At the r²SCAN level, NbNi2B2 in I4/mmm shows a mass density of 7.98 g/cm3, a signed distance to the hull of all other phases (positive above) of 13 meV/atom, a cohesive energy per atom of 6.18 eV/atom and a N(EF) of 0.42 per eV per atom.
At the Boltzmann equation in r2SCAN level, BaCu₂SnSe₄ in No. 40 shows a coherence fraction κC/(κP + κC) at room temperature from r2SCAN BTE calculations of 13.14 %, a lattice thermal conductivity anisotropy ratio κ_max/κ_min at room temperature (BTE, r2SCAN) of 1.41, a lattice thermal conductivity along the least conductive direction at room temperature (BTE, r2SCAN) of 0.96 W/(m K), a mean phonon Γ/ω at room temperature (r2SCAN BTE) of 4.93 % and a lattice thermal conductivity (κxx + κyy + κzz)/3 at room temperature in r2SCAN of 1.17 W/(m K).
At the r²SCAN level, a (001)-oriented surface of WSb₁₄O₂₄ in No. 1 shows a surface energy per unit area of 0.1 J/m².
At the Eliashberg theory (on r2SCAN's linear response, with PBEsol's spin-orbit correction) level, Au₂ZnAl₂ in No. 59 shows a λ⟨ω²⟩ of 148.3 meV² and an ω_log (r2SCAN, with any SOC correction) of 10.4 meV.
At the ensemble Monte Carlo (on r2SCAN's valleys corrected by HSE06) level, chalcopyrite MgSiAs₂ shows a relative decrease in electron velocity between the peak-velocity field and twice that field of 18 %, a peak electron drift velocity of 1.16 10⁷ cm/s, a field required for 90% of maximum electron velocity of 32 kV/cm, a MC-simulated electron mobility μn along the applied field of 570 cm2/V·s, an average electron energy at 100 kV/cm of 0.370 eV and a transient electron drift velocity averaged over the initial 50 nm at 100 kV/cm of 1.66 10⁷ cm/s.
According to r2SCAN+rVV10, without spin-orbit coupling, over all directions, Li₂ZnSiSe₄ in No. 121 has a CBM effective mass of 0.23 mₑ.
At the r2SCAN with the gap of HSE06, with independent particles level, Ba₃Cr₂O₈ in No. 166 shows an extinction coefficient κ of the film at a wavelength of 365 nm of 0.02 and a film refractive index at 365 nm of 2.01.
According to r²SCAN, CaMoN3 in C2/m has an E_form of -0.8 eV/atom.
According to r²SCAN, Ti₃W₂O₁₂ in No. 60 has a percentage of the positive CTE contribution offset by negative-Grüneisen modes at room temperature (r2SCAN) of 377 %, a maximum directional CTE α_max (r2SCAN, 300 K) of -6.4 ppm/°C, a minimum eigenvalue of the thermal expansion tensor at room temperature calculated with r2SCAN of -9.1 ppm/°C and a lowest axial thermal expansivity at room temperature from DFT with the r2SCAN functional of -9.1 ppm/°C.
According to r²SCAN, a (101)-oriented surface of NbVP in No. 62 has a surface energy per unit area of 2.3 J/m².
According to Boltzmann equation in r2SCAN, Sr₂GaSbO₆ in No. 148 (temperature: 300) has a directionally averaged lattice thermal conductivity κL at room temperature from the r2SCAN phonon BTE of 2.71 W/(m K), a lattice thermal conductivity along the least conductive direction at room temperature (r2SCAN) of 2.57 W/(m K), a lattice thermal conductivity anisotropy ratio κ_max/κ_min at room temperature (BTE, r2SCAN) of 1.16, a mean phonon Γ/ω at room temperature (r2SCAN BTE) of 3.86 % and a coherence fraction κC/(κP + κC) at room temperature from r2SCAN BTE calculations of 19.82 %.
According to Boltzmann equation in r2SCAN, La₃Ga₅O₁₂ in No. 230 has a mean phonon Γ/ω at room temperature (r2SCAN BTE) of 1.89 %.
According to r2SCAN, from the optical spectrum, ZrTaSb in I4/mmm has an ωp,intra of 3.36 eV.
At the Boltzmann transport with scattering in proportion to the density of states (r2SCAN's bands fitted to HSE06's, with spin-orbit coupling) level, MgBeSi2P4 in I-4 (temperature: 900, bands: hse06, doping: 19) shows a S (ne = 10¹⁹ cm⁻³, T = 900 K, τ⁻¹ ∝ DOS) of -270 μV/K and a p-type Seebeck coefficient S (10¹⁹ cm⁻³, 900 K, DOS-proportional scattering) of 478 μV/K.
At the r²SCAN level, Cu₂GaBS₄ in No. 82 shows a r2SCAN-BTE κl ∥ a at room temperature of 6.73 W/(m K), a lattice thermal conductivity along the b axis at room temperature (BTE, r2SCAN) of 6.73 W/(m K), a c-axis lattice thermal conductivity at room temperature from the Boltzmann transport equation with r2SCAN of 7.14 W/(m K), a phonon mean free path at 50% cumulative lattice thermal conductivity at room temperature (BTE, r2SCAN) of 122.4 nm, a mean κ_lat at room temperature with no phonon–isotope scattering (r2SCAN phonon BTE) of 6.95 W/(m K) and a τ_4ph⁻¹/τ_tot⁻¹ for heat-carrying modes (r2SCAN-BTE, T = 300 K) of 9.5 %.
According to Boltzmann equation in r2SCAN+U, Na₄Ni₅O₁₀ in No. 2 has a coherence fraction κC/κL at room temperature (r2SCAN+U, BTE) of 6.02 % and an average phonon linewidth-to-frequency ratio at room temperature from the Boltzmann transport equation with r2SCAN+U of 1.33 %.